Computed values

MgCu2-type SrAl2 (space group Fd-3m)
functional: DFT (r2SCAN)
optical absorption per unit volume of a small spherical particle in water between 400 and 700 nm: 19 μm²/μm³
optical absorption per unit volume of a small spherical particle in water between 700 and 1350 nm: 5.2 μm²/μm³

rhombohedral In₂CeRbCl₆ (space group R3, No. 146)
functional: r2SCAN+U
E(VB) − E(VB−1) in the spin channel of the valence-band maximum: 0.67 eV
energy distance to the opposite-spin VBM: 0.67 eV

monoclinic cobalt monogermanide
functional: DFT (r2SCAN)
imaginary dielectric function ε2 (interband only) at 3 eV: 11
imaginary dielectric function ε2 (interband only) at 5 eV: 16

triclinic Ag₂AsTeS₄ (space group P1, No. 1)
functional: r2SCAN+rVV10
number of 4d electrons per silver atom in filled states: 9.7
occupied Ag 4d band centre relative to EF: -3.89 eV
number of 4s electrons per arsenic atom in filled states: 1.8
occupied As 4s band centre relative to EF: -10.81 eV
number of 4p electrons per arsenic atom in filled states: 2.8
number of 5s electrons per tellurium atom in filled states: 1.8

In8Sn (space group I4/mmm)
functional: DFT (r2SCAN)
optical absorption per unit volume of a small spherical particle in water between 400 and 700 nm: 4.0 μm²/μm³
optical absorption per unit volume of a small spherical particle in water between 700 and 1350 nm: 1.2 μm²/μm³

monoclinic WBaN₃ (space group C2, No. 5)
functional: DFT (r2SCAN)
smallest nitrogen–nitrogen separation d_min: 1.33 Å
W–N nearest-neighbor distance: 1.77 Å
Ba–N nearest-neighbor distance: 2.72 Å

LaIr2Ge2 (space group I4/mmm)
functional: DFT (r2SCAN)
N(EF) with SOC: 0.31 per eV per atom

triclinic C₂₆H₃₄Br₂N₂ (space group P1̄, No. 2)
functional: r2SCAN+rVV10
Bader volume averaged over C sites: 9.2 Å^3
Bader volume averaged over H sites: 6.8 Å^3
Bader volume averaged over N sites: 12.1 Å^3
Bader volume averaged over Br sites: 38.2 Å^3

tetragonal CuRb₃Br₅ (space group I422, No. 97)
functional: r2SCAN+U+rVV10
number of 4p electrons per rubidium atom in filled states: 6.0
occupied Rb 4p band center relative to the valence band maximum: -9.25 eV
number of 3d electrons per copper atom in filled states: 9.4
occupied Cu 3d band center relative to the valence band maximum: -3.43 eV
number of 4p electrons per bromine atom in filled states: 5.7
occupied Br 4p band center relative to the valence band maximum: -1.22 eV

monoclinic HfNF (space group P2₁/c, No. 14)
functional: DFT (r2SCAN)
electron m* (∥ c): 0.46 mₑ
electron effective mass along [010]: 1.2 mₑ
effective mass of electrons normal to the (100) plane: 11 mₑ

monoclinic HgTl₂SiF₆ (space group C2/m, No. 12)
functional: DFT (r2SCAN)
energy offset between the first and second valence bands: 1.73 eV

orthorhombic SnAg₂GeS₄ (space group Ama2, No. 40)
functional: hybrid DFT (HSE06)
computed energy gap: 2.35 eV

orthorhombic Ca₂SrPo₃ (space group Immm, No. 71)
functional: r2SCAN+rVV10
me* along a: 0.35 mₑ
electron m* (∥ c): 0.36 mₑ
electron effective mass along [010]: 0.37 mₑ

orthorhombic Pd₂IrV (space group Amm2, No. 38), 193Ir Mössbauer spectrum
functional: DFT (r2SCAN)
isomer shift at Ir nuclei with respect to a metallic Ir absorber: 0.70 mm/s

hexagonal CoSc₆Sb₂ (space group P6̄2m, No. 189)
functional: DFT (r2SCAN)
Bader volume averaged over Sc sites: 13.9 Å^3
Bader volume averaged over Co sites: 35.4 Å^3
Bader volume averaged over Sb sites: 39.1 Å^3

Ca2AgZn3 (space group Cm)
functional: DFT (r2SCAN)
computed energy gap: 0.00 eV

hexagonal HoNdH₂Cl₄ (space group P6̄m2, No. 187)
functional: r2SCAN+rVV10
remark: 4f levels left out
computed minimum direct band gap: 4.46 eV

orthorhombic GaPd₄As (space group Pnma, No. 62)
functional: DFT (r2SCAN)
Pd–Ga nearest-neighbor distance: 2.47 Å
Pd–As nearest-neighbor distance: 2.49 Å

BaCo2Si2O7 (space group C2/c)
functional: r2SCAN+U
electron effective mass mn* (density of states): 14 mₑ
effective density of states in the conduction band at 300 K: 1.2e+21 cm^-3
energy separation to the next conduction band of the same spin: 0.00 eV
ΔE from CBM to opposite-spin CBM: 0.14 eV
effective mass of holes: 11 mₑ
density-of-states mass md* for holes: 7.0 mₑ

tetragonal Sn₁₂MgLa₃ (space group P4/mmm, No. 123)
functional: DFT (r2SCAN)
real relative permittivity (n² − k²) at 633 nm: -22
optical dielectric constant (imaginary part, 633 nm): 21

MgCoSnO4 (space group Imma)
functional: r2SCAN+U shifted to the HSE06 gap
optical absorption edge at 1 μm⁻¹ (direct transitions only): 4.16 eV
computed offset of the absorption onset above the band gap: 1.29 eV
optical absorption edge at 10 μm⁻¹ (direct transitions only): 5.06 eV
linear absorption coefficient (direct transitions, 589 nm): 0.00 per μm
limiting efficiency of a 0.5-micrometre-thick solar cell based on the direct absorption spectrum: 0.5 %

tetragonal AuNi₂FeN (space group P4/mmm, No. 123)
functional: hybrid DFT (HSE06)
computed energy gap: 0.00 eV

tetragonal Ir₂KAs₂ (space group I4/mmm, No. 139)
functional: DFT (r2SCAN)
optical absorption per unit volume of a small spherical particle in water between 400 and 700 nm: 13 μm²/μm³
optical absorption per unit volume of a small spherical particle in water between 700 and 1350 nm: 5.3 μm²/μm³

Tl4TmBi3S8 (space group R-3m)
functional: r2SCAN+rVV10
conduction-band effective mass: 0.21 mₑ